| Crystal | Space group | Functional | Formation energy per atom [eV/atom] |
|---|---|---|---|
| MgGaScSe2STe | P1 | DFT-HSE06 | -1.2 |